Relaxed structures from a DFT study of Be on In's site next to P on In's site in InP (F-43m)

They can include metastable forms, forms that only their symmetry keeps from distorting, and reference structures, such as a clean host or a free molecule. Many lattices were held, and may come from another functional. Learned potentials proposed many of the starting structures, and made any amorphous part.

A supercell with the defect (1 Be, 30 In and 33 P atoms, charge +1), relaxed in r2SCAN:
64
Lattice="0 0 11.8134 0 11.8135 0 -11.8135 0 0" pbc="T T T"
Be -0.006 0.111 0.03
In -5.898 5.885 0.01
In -0.009 5.927 0.008
In -2.877 8.925 0.03
P -10.513 1.335 1.333
P -1.296 10.515 1.286
P -4.46 1.468 1.444
P -7.424 4.369 1.433
P -10.331 7.435 1.443
P -1.478 4.431 1.478
P -4.408 7.406 1.465
P -7.4 10.339 1.492
In -8.938 0.037 2.877
In -11.807 2.904 2.903
In -5.913 2.956 2.939
In -8.867 5.913 2.941
In -2.952 5.917 2.949
In -0.04 8.935 2.874
In -2.891 11.796 2.885
In -5.901 8.864 2.957
P -7.412 1.46 4.395
P -10.339 4.378 4.439
P -4.43 4.429 4.431
P -1.463 7.411 4.408
P -10.343 10.35 4.406
P -4.434 10.359 4.437
P -1.446 1.467 4.459
P -7.397 7.418 4.463
In -5.925 0.059 5.922
In -8.815 2.924 5.927
In -2.945 2.954 5.91
In -5.906 5.919 5.9
In -0.014 5.892 5.897
In -8.935 8.892 5.927
In -2.958 8.866 5.899
In -11.797 11.759 5.934
P -4.388 1.452 7.416
P -7.387 4.438 7.387
P -1.434 4.372 7.424
P -10.35 7.38 7.399
P -4.459 7.416 7.396
P -1.491 10.343 7.401
P -10.171 1.304 7.575
P -7.567 10.502 7.57
In -5.927 2.922 8.807
In -2.881 0.028 8.946
In -8.865 5.914 8.864
In -2.949 5.909 8.876
In -11.759 8.943 8.856
In -5.93 8.887 8.924
P -8.903 11.802 8.903
In -0.008 2.868 8.998
P -7.565 1.306 10.177
P -10.341 4.446 10.337
P -4.435 4.368 10.343
P -1.439 7.43 10.329
P -4.408 10.34 10.345
P -10.285 10.64 10.284
P -7.394 7.378 10.352
P -1.321 1.313 10.524
In -8.997 2.872 11.808
In -2.898 2.897 11.8
In -8.858 8.938 11.756
In -5.935 11.757 11.797

A supercell with the defect (1 Be, 30 In and 33 P atoms, charge +1), relaxed in HSE06:
64
Lattice="0 0 11.8134 0 11.8135 0 -11.8135 0 0" pbc="T T T"
Be -0.006 0.111 0.03
In -5.896 5.884 0.01
In -0.008 5.927 0.008
In -2.874 8.925 0.03
P -10.514 1.336 1.334
P -1.298 10.516 1.288
P -4.461 1.467 1.443
P -7.424 4.37 1.433
P -10.33 7.435 1.442
P -1.478 4.43 1.477
P -4.407 7.406 1.465
P -7.4 10.34 1.492
In -8.939 0.036 2.878
In -11.808 2.904 2.904
In -5.912 2.955 2.938
In -8.868 5.912 2.94
In -2.951 5.917 2.95
In -0.039 8.935 2.874
In -2.892 11.797 2.886
In -5.9 8.864 2.957
P -7.413 1.461 4.395
P -10.338 4.378 4.438
P -4.43 4.428 4.43
P -1.463 7.411 4.409
P -10.343 10.349 4.406
P -4.436 10.36 4.438
P -1.446 1.466 4.459
P -7.398 7.419 4.462
In -5.924 0.062 5.922
In -8.813 2.925 5.926
In -2.943 2.954 5.911
In -5.906 5.919 5.899
In -0.012 5.891 5.897
In -8.935 8.892 5.927
In -2.959 8.866 5.899
In -11.798 11.756 5.933
P -4.389 1.453 7.415
P -7.387 4.439 7.386
P -1.433 4.372 7.425
P -10.348 7.382 7.399
P -4.459 7.416 7.396
P -1.491 10.343 7.401
P -10.172 1.305 7.574
P -7.569 10.506 7.573
In -5.926 2.922 8.805
In -2.88 0.027 8.947
In -8.864 5.914 8.864
In -2.948 5.908 8.876
In -11.761 8.942 8.854
In -5.928 8.886 8.927
P -8.902 11.802 8.903
In -0.008 2.868 9.001
P -7.567 1.305 10.175
P -10.341 4.446 10.337
P -4.436 4.368 10.341
P -1.439 7.43 10.328
P -4.408 10.34 10.345
P -10.286 10.638 10.284
P -7.393 7.379 10.352
P -1.322 1.314 10.523
In -9 2.872 11.809
In -2.899 2.896 11.801
In -8.857 8.937 11.757
In -5.935 11.754 11.796

A supercell with the defect (1 Be, 30 In and 33 P atoms, charge +1), relaxed in PBEsol:
64
Lattice="0 0 11.8134 0 11.8135 0 -11.8135 0 0" pbc="T T T"
Be -11.784 0.082 0.001
In -5.894 5.882 0.013
In -0.009 5.927 0.008
In -2.874 8.926 0.033
P -10.519 1.33 1.324
P -1.284 10.521 1.272
P -4.458 1.469 1.443
P -7.423 4.368 1.434
P -10.334 7.434 1.445
P -1.478 4.43 1.477
P -4.406 7.407 1.466
P -7.399 10.339 1.495
In -8.94 0.04 2.874
In -11.806 2.902 2.9
In -5.913 2.956 2.939
In -8.866 5.913 2.94
In -0.044 8.937 2.873
In -2.884 11.795 2.878
In -2.952 5.917 2.951
In -5.899 8.864 2.96
P -7.414 1.461 4.393
P -10.34 4.378 4.436
P -4.431 4.429 4.43
P -1.464 7.413 4.407
P -10.344 10.351 4.402
P -4.431 10.363 4.433
P -1.446 1.467 4.457
P -7.399 7.42 4.463
In -5.927 0.06 5.923
In -8.815 2.924 5.929
In -2.946 2.955 5.91
In -5.908 5.92 5.9
In -0.016 5.893 5.896
In -8.937 8.896 5.931
In -2.962 8.867 5.897
In -11.797 11.758 5.934
P -4.387 1.452 7.417
P -7.389 4.442 7.389
P -1.435 4.373 7.424
P -10.353 7.382 7.402
P -4.461 7.417 7.395
P -1.495 10.345 7.4
P -10.176 1.309 7.573
P -7.568 10.5 7.571
In -5.93 2.921 8.807
In -2.879 0.032 8.948
In -8.867 5.917 8.867
In -2.951 5.909 8.878
In -11.764 8.948 8.858
In -5.933 8.889 8.926
P -8.908 11.807 8.908
In -0.01 2.866 8.999
P -7.561 1.311 10.184
P -10.343 4.446 10.337
P -4.433 4.364 10.344
P -1.44 7.429 10.33
P -4.405 10.34 10.346
P -10.303 10.641 10.301
P -7.394 7.378 10.357
P -1.311 1.302 10.531
In -8.997 2.87 11.808
In -2.893 2.893 11.798
In -8.86 8.937 11.76
In -5.935 11.756 11.796

A supercell with the defect (1 Be, 30 In and 33 P atoms, charge +1), relaxed in RPBE:
64
Lattice="0 0 11.8134 0 11.8135 0 -11.8135 0 0" pbc="T T T"
In -8.999 2.868 -0.001
In -5.895 5.884 0.012
In -0.01 5.926 0.007
In -2.869 8.932 0.035
P -10.526 1.318 1.315
P -1.263 10.53 1.255
P -4.458 1.467 1.441
P -7.424 4.367 1.433
P -10.331 7.434 1.445
P -1.479 4.428 1.477
P -4.404 7.41 1.464
P -7.399 10.34 1.496
In -8.942 0.042 2.872
In -11.803 2.897 2.896
In -5.911 2.954 2.939
In -8.866 5.913 2.942
In -2.952 5.917 2.949
In -0.043 8.94 2.869
In -2.873 11.794 2.865
In -5.898 8.865 2.961
P -7.415 1.458 4.394
P -10.34 4.375 4.436
P -4.43 4.429 4.431
P -1.463 7.414 4.406
P -10.341 10.35 4.403
P -4.427 10.369 4.428
P -1.445 1.466 4.456
P -7.4 7.421 4.466
In -5.926 0.057 5.925
In -8.819 2.922 5.93
In -2.945 2.954 5.91
In -5.908 5.919 5.9
In -0.017 5.892 5.896
In -8.933 8.898 5.935
In -2.963 8.867 5.896
In -11.795 11.761 5.935
P -4.386 1.45 7.42
P -7.392 4.442 7.39
P -1.434 4.37 7.428
P -10.357 7.385 7.404
P -4.464 7.419 7.397
P -1.496 10.345 7.399
P -10.175 1.307 7.576
P -7.577 10.506 7.583
In -5.933 2.92 8.809
In -8.87 5.919 8.868
In -2.953 5.91 8.877
In -5.938 8.89 8.926
In -11.766 8.952 8.865
P -8.914 11.81 8.913
In -2.874 0.033 8.952
In -0.013 2.861 9
P -7.567 1.309 10.181
P -10.343 4.443 10.336
P -4.433 4.361 10.344
P -1.443 7.428 10.329
P -4.405 10.34 10.344
P -10.314 10.655 10.309
P -7.4 7.381 10.36
P -1.299 1.289 10.54
Be -11.772 0.076 11.804
In -2.888 2.886 11.794
In -8.87 8.948 11.759
In -5.937 11.758 11.793
